| crystal | system | method | remark | a$_{iso}$(⁶⁷Zn) [MHz] | principal ⁶⁷Zn HFCC (smallest in magnitude) [MHz] | principal ⁶⁷Zn HFCC (middle in magnitude) [MHz] | largest-magnitude ⁶⁷Zn A-tensor principal component [MHz] |
|---|---|---|---|---|---|---|---|
| non-crystalline Ga-Zn oxide of metal composition Ga:Zn = 2:1 | Zn atom (neighbours O at 1.91, 1.95, 1.97 and 2.07 Å; nearest metal Ga at 2.98 Å; 3.6 Å from the defect) at an O vacancy holding one H (charge 0; as H on metal; the missing O was bonded to 2 Ga and 1 Zn; nearest metals Zn at 1.6 Å, Ga at 1.9 Å, Ga at 2.2 Å, Zn at 3.3 Å and Zn at 3.6 Å) | LAK on r2SCAN geometries | not checked against measurements; a learned potential made the glass; the isotropic part lacks core polarization; this form is never the stable one in HSE06 | -10.6 | -9.9 | -10.7 | -11.1 |
| InGaZnO$_{4}$ in the amorphous phase | Zn atom (neighbours O at 1.87, 1.89 and 1.90 Å; nearest metal In at 2.99 Å; 2.36 Å from the defect) at an O vacancy holding one H (charge 0; as H on metal; the missing O was bonded to 2 In and 1 Zn; nearest metals In at 1.9 Å, In at 2.2 Å, Zn at 2.4 Å, Ga at 3.4 Å and Ga at 3.6 Å) | r²SCAN | not checked against measurements; a learned potential made the glass; it may ionize in a larger cell; the isotropic part lacks core polarization; this form is never the stable one in HSE06 | 55.6 | 49.4 | 52.4 | 65.0 |